Calculated properties

formula	space group	case	theory	ionization potential [eV]
SnSrS2 (010) surface	P2_1/m, No. 11	10.4 Å thick layer	EV93	3.37